Simulation summary

According to r2SCAN meta-GGA, Pa2NiAsP in P63/mmc has a magnetic moment per atom of 0.0 μ_B/atom.
At the r2SCAN meta-GGA level, B2 Eu1 Hf1 O6 in R-3, rhombohedral (remark: the magnetic order is undecided) shows a magnetic moment per atom of 0.7 μ_B/atom.
At the r2SCAN meta-GGA level, In1 Na5 O4 in Cc, monoclinic shows a magnetic moment per atom of 0.0 μ_B/atom.
At the r²SCAN+rVV10 level, Ag1 B3 O5 in C2, monoclinic shows a magnetic moment per atom of 0.0 μ_B/atom.
At the r²SCAN+D4 level, tetragonal BiOI shows a magnetic moment per atom of 0.0 μ_B/atom.
At the r2SCAN meta-GGA level, Tl2MgPdF6 in I4/mmm shows a magnetic moment per atom of 0.0 μ_B/atom.
At the r²SCAN+U level, Br6 Mn1 Tc1 in P-31m, trigonal (remark: the magnetic order is undecided) shows a magnetic moment per atom of 0.2 μ_B/atom.
According to r2SCAN meta-GGA, Fe2 O4 Sr1 in Cc, monoclinic has a magnetic moment per atom of 0.0 μ_B/atom.
At the r²SCAN+U+rVV10 level, F6 Nb1 V1 in R-3, rhombohedral shows a magnetic moment per atom of 0.5 μ_B/atom.
According to DFT (PBE), O3 Sn2 in C2/m, monoclinic has a magnetic moment per atom of 0.0 μ_B/atom.
At the r2SCAN meta-GGA level, KNa2Sb in Fm-3m shows a magnetic moment per atom of 0.0 μ_B/atom.
At the r²SCAN+rVV10 level, ClO2F in Cm shows a magnetic moment per atom of 0.0 μ_B/atom.
According to r2SCAN meta-GGA, As3 Mn3 Ni2 Pd1 in Amm2, orthorhombic has a magnetic moment per atom of 0.0 μ_B/atom.
At the r2SCAN meta-GGA level, Ca1 Cl3 K1 in Cmcm, orthorhombic shows a magnetic moment per atom of 0.0 μ_B/atom.
At the r²SCAN+U level, Co2 La1 O6 Tl1 in P21, monoclinic shows a magnetic moment per atom of 0.4 μ_B/atom.
At the r2SCAN meta-GGA level, Cu2 Fe1 Mn1 S4 in P1, triclinic (remark: the magnetic order is undecided) shows a magnetic moment per atom of 0.1 μ_B/atom.